Simulation summary

ωB97X-D3(BJ) gives the gas-phase ligand exchange WH2Cp2 + AlCl3 → WHCp2Cl + AlHCl2 a W-Cl distance (new bond in the first product) of 2.45 Å, a W-Cl Mayer bond order (new bond in the first product) of 0.83, a Hirshfeld charge on the W in the first product of 0.27 e, a Al-H distance (new bond in the second product) of 1.56 Å, a Al-H Mayer bond order (new bond in the second product) of 0.96 and a Hirshfeld charge on the Al in the second product of 0.54 e. ωB97X-D3(BJ) predicts that the gas-phase silylation reaction WCl₅ + SiH₂Cl₂ → W(SiHCl₂)Cl₄ + HCl has a W-Cl distance (reacting bond in the first reactant) of 2.30 Å, a W-Cl Mayer bond order (reacting bond in the first reactant) of 1.10, a Hirshfeld charge on the W in the first reactant of 0.51 e, a H-Si distance (reacting bond in the second reactant) of 1.47 Å and a H-Si Mayer bond order (reacting bond in the second reactant) of 0.94. ωB97X-D3(BJ) predicts that the pre-reaction complex of the gas-phase protolysis WO₂Cl₂ + CH₃OH → WO₂(CH₃O)Cl + HCl (singlet state) has a W-Cl distance (bond that the reaction breaks) of 2.34 Å, a W-Cl Mayer bond order (bond that the reaction breaks) of 0.92, a H-O distance (bond that the reaction breaks) of 0.97 Å, a H-O Mayer bond order (bond that the reaction breaks) of 0.94, a W-O distance (bond that the reaction forms) of 2.25 Å and a W-O Mayer bond order (bond that the reaction forms) of 0.34. ωB97X-D3(BJ) predicts that gaseous WCl6 (name: tungsten hexachloride) has a W-Cl distance (center to ligand) of 2.275 Å, a smallest Cl-W-Cl angle of 90 degrees and a largest Cl-W-Cl angle of 180 degrees. ωB97X-D3(BJ) predicts that the TS of the ligand exchange WOCl₄(g) + SiH(CH₃)₃(g) → WH(O)Cl₃(g) + SiCl(CH₃)₃(g) (singlet pathway) has a W-Cl distance (breaking bond) of 2.55 Å, a W-Cl Mayer bond order (breaking bond) of 0.55, a Si-H distance (breaking bond) of 1.74 Å, a Si-H Mayer bond order (breaking bond) of 0.32, a W-H distance (forming bond) of 1.77 Å and a W-H Mayer bond order (forming bond) of 0.55. ωB97X-D3(BJ) gives an intermediate in the gas-phase ligand-exchange reaction WCl₅ + AlI₃ → WCl₄I + AlClI₂ (doublet, with both the old and the new bonds) a W-Cl distance (bond that the reaction breaks) of 2.53 Å, a W-Cl Mayer bond order (bond that the reaction breaks) of 0.52, a Al-I distance (bond that the reaction breaks) of 2.59 Å, a Al-I Mayer bond order (bond that the reaction breaks) of 0.73, a W-I distance (bond that the reaction forms) of 2.81 Å and a W-I Mayer bond order (bond that the reaction forms) of 0.67. ωB97X-D3(BJ) predicts that gaseous WCl(OH)⁻ (quartet, anion of: chloro(hydroxo)tungsten) has a W-Cl distance of 2.374 Å, a W-O distance of 1.946 Å and a Cl-W-O angle of 177 degrees. ωB97X-D3(BJ) predicts that the transition state of the gas-phase ligand exchange WOCl4 + SiH2Cl2 → WH(O)Cl3 + SiHCl3 (singlet path) has a W-Cl distance (breaking bond) of 2.61 Å, a W-Cl Mayer bond order (breaking bond) of 0.44, a Si-H distance (breaking bond) of 1.67 Å, a Si-H Mayer bond order (breaking bond) of 0.43, a W-H distance (forming bond) of 1.80 Å and a W-H Mayer bond order (forming bond) of 0.47. ωB97X-D3(BJ) gives the product-side complex on the gas-phase ligand-exchange pathway from WCl₆ + AlI₃ to WCl₅I + AlClI₂ (singlet state) a W-Cl distance (bond that the reaction breaks) of 4.40 Å, a W-Cl Mayer bond order (bond that the reaction breaks) of 0.00, a Al-I distance (bond that the reaction breaks) of 4.51 Å, a Al-I Mayer bond order (bond that the reaction breaks) of 0.00, a W-I distance (bond that the reaction forms) of 2.57 Å and a W-I Mayer bond order (bond that the reaction forms) of 1.41. ωB97X-D3(BJ) gives the reactant complex of the gas-phase ligand exchange WOCl4 + SiH3N(CH3)2 → WO(N(CH3)2)Cl3 + SiH3Cl (singlet state) a W-Cl distance (bond that the reaction breaks) of 2.31 Å, a W-Cl Mayer bond order (bond that the reaction breaks) of 1.04, a Si-N distance (bond that the reaction breaks) of 1.79 Å, a Si-N Mayer bond order (bond that the reaction breaks) of 0.89, a W-N distance (bond that the reaction forms) of 2.58 Å and a W-N Mayer bond order (bond that the reaction forms) of 0.24. ωB97X-D3(BJ) predicts that gaseous WClBr (name: bromochlorotungsten) (remark: a ground state's spin is unsure) has a W-Cl distance of 2.268 Å, a W-Br distance of 2.408 Å and a Br-W-Cl angle of 140 degrees. ωB97X-D3(BJ) predicts that the transition state of the gas-phase ligand exchange WOCl4 + SiH3N(CH3)2 → WO(N(CH3)2)Cl3 + SiH3Cl (singlet pathway) has a W-Cl distance (breaking bond) of 2.65 Å, a W-Cl Mayer bond order (breaking bond) of 0.42, a Si-N distance (breaking bond) of 2.18 Å, a Si-N Mayer bond order (breaking bond) of 0.44, a W-N distance (forming bond) of 2.09 Å and a W-N Mayer bond order (forming bond) of 0.72. ωB97X-D3(BJ) predicts that the product complex of the gas-phase ligand exchange WCl6 + Zn(C2H5)2 → W(C2H5)Cl5 + Zn(C2H5)Cl (singlet) has a W-Cl distance (bond that the reaction breaks) of 4.69 Å, a W-Cl Mayer bond order (bond that the reaction breaks) of 0.00, a Zn-C distance (bond that the reaction breaks) of 3.92 Å, a Zn-C Mayer bond order (bond that the reaction breaks) of 0.00, a W-C distance (bond that the reaction forms) of 2.14 Å and a W-C Mayer bond order (bond that the reaction forms) of 1.01. ωB97X-D3(BJ) gives the product complex of the gas-phase ligand exchange WO2Cl2 + Si2H6 → WH(O)2Cl + SiH3SiH2Cl (singlet) a W-Cl distance (bond that the reaction breaks) of 2.88 Å, a W-Cl Mayer bond order (bond that the reaction breaks) of 0.23, a Si-H distance (bond that the reaction breaks) of 3.94 Å, a Si-H Mayer bond order (bond that the reaction breaks) of 0.00, a W-H distance (bond that the reaction forms) of 1.71 Å and a W-H Mayer bond order (bond that the reaction forms) of 0.97. ωB97X-D3(BJ) predicts that the gas-phase reaction WCl5 + Si(OCH3)(OSiH3)3 → W(OSi(OSiH3)3)Cl4 + CH3Cl (second reactant: a molecular model of a methoxy group; surface modeled: silica) has a W-Cl distance (reacting bond in the first reactant) of 2.30 Å, a W-Cl Mayer bond order (reacting bond in the first reactant) of 1.10, a Hirshfeld charge on the W in the first reactant of 0.51 e, a C-O distance (reacting bond in the second reactant) of 1.42 Å, a C-O Mayer bond order (reacting bond in the second reactant) of 0.87 and a Hirshfeld charge on the C in the second reactant of -0.02 e. ωB97X-D3(BJ) gives the product-side complex on the gas-phase ligand-exchange pathway from WO₂Cl₂ + AlI₃ to WO₂ClI + AlClI₂ (singlet state) a W-Cl distance (bond that the reaction breaks) of 2.76 Å, a W-Cl Mayer bond order (bond that the reaction breaks) of 0.36, a Al-I distance (bond that the reaction breaks) of 4.29 Å, a Al-I Mayer bond order (bond that the reaction breaks) of 0.00, a W-I distance (bond that the reaction forms) of 2.56 Å and a W-I Mayer bond order (bond that the reaction forms) of 1.31. PBE0-D3(BJ) gives gaseous WOCl3 a W-Cl distance (centre to ligand) of 2.253 Å, a W-O distance (centre to ligand) of 1.671 Å, an intrinsic atomic orbital charge on the central W of 1.40 e and a Bader charge on the central W of 2.34 e. ωB97X-D3(BJ) gives the activated complex in the gas-phase protolytic reaction between WOCl₄ and H₂O₂ that yields WO(OOH)Cl₃ and HCl (singlet pathway) a W-Cl distance (breaking bond) of 2.75 Å, a W-Cl Mayer bond order (breaking bond) of 0.45, a H-O distance (breaking bond) of 1.29 Å, a H-O Mayer bond order (breaking bond) of 0.34, a W-O distance (forming bond) of 2.05 Å and a W-O Mayer bond order (forming bond) of 0.76. ωB97X-D3(BJ) predicts that the reactant-side complex on the gas-phase pathway from WCl₅ + B(OH)(OSiH₃)₂ to W(OB(OSiH₃)₂)Cl₄ + HCl (doublet; second reactant: a molecular model of boron's hydroxyl; surface modeled: silica) has a W-Cl distance (bond that the reaction breaks) of 2.32 Å, a W-Cl Mayer bond order (bond that the reaction breaks) of 1.05, a H-O distance (bond that the reaction breaks) of 0.97 Å, a H-O Mayer bond order (bond that the reaction breaks) of 0.86, a W-O distance (bond that the reaction forms) of 2.23 Å and a W-O Mayer bond order (bond that the reaction forms) of 0.29. ωB97X-D3(BJ) predicts that the vapor-phase conversion of WCl₅ to W(CH₃N(CH₃)NH)Cl₄ by protonolysis with (CH₃)₂NNH₂ (byproduct HCl) has a W-Cl distance (reacting bond in the first reactant) of 2.30 Å, a W-Cl Mayer bond order (reacting bond in the first reactant) of 1.10, a Hirshfeld charge on the W in the first reactant of 0.51 e, a H-N distance (reacting bond in the second reactant) of 1.01 Å and a H-N Mayer bond order (reacting bond in the second reactant) of 0.99. ωB97X-D3(BJ) gives the gas-phase abstraction WCl6 + CH3 → WCl5 + CH3Cl a W-Cl distance (reacting bond in the first reactant) of 2.27 Å, a W-Cl Mayer bond order (reacting bond in the first reactant) of 1.17 and a Hirshfeld charge on the W in the first reactant of 0.57 e. ωB97X-D3(BJ) predicts that gaseous WCl3Br⁺ (doublet, cation of: bromotrichlorotungsten) has a W-Cl distance (center to ligand) of 2.177 Å, a W-Br distance of 2.312 Å, a smallest Br-W-Cl angle of 107 degrees, a largest Br-W-Cl angle of 113 degrees, a smallest Cl-W-Cl angle of 107 degrees and a largest Cl-W-Cl angle of 116 degrees. ωB97X-D3(BJ) gives the transition state of the gas-phase protolysis WOCl4 + (CH3)3CNH2 → WO((CH3)3CNH)Cl3 + HCl (singlet path) a W-Cl distance (breaking bond) of 2.97 Å, a W-Cl Mayer bond order (breaking bond) of 0.33, a H-N distance (breaking bond) of 1.55 Å, a H-N Mayer bond order (breaking bond) of 0.20, a W-N distance (forming bond) of 2.04 Å and a W-N Mayer bond order (forming bond) of 0.88. ωB97X-D3(BJ) gives gaseous WCl (name: tungsten monochloride) a W-Cl distance of 2.280 Å. ωB97X-D3(BJ) predicts that the product complex of the gas-phase protolysis WCl5 + N2H4 → W(NH2NH)Cl4 + HCl (doublet) has a W-Cl distance (bond that the reaction breaks) of 4.51 Å, a W-Cl Mayer bond order (bond that the reaction breaks) of 0.00, a H-N distance (bond that the reaction breaks) of 1.93 Å, a H-N Mayer bond order (bond that the reaction breaks) of 0.04, a W-N distance (bond that the reaction forms) of 2.01 Å and a W-N Mayer bond order (bond that the reaction forms) of 1.50. ωB97X-D3(BJ) predicts that gaseous WClBr4 (name: tetrabromochlorotungsten) has a W-Cl distance of 2.211 Å, a shortest W-Br distance (center to ligand) of 2.386 Å, a longest W-Br distance (center to ligand) of 2.438 Å, a smallest Br-W-Br angle of 88 degrees, a largest Br-W-Br angle of 174 degrees and a smallest Br-W-Cl angle of 93 degrees.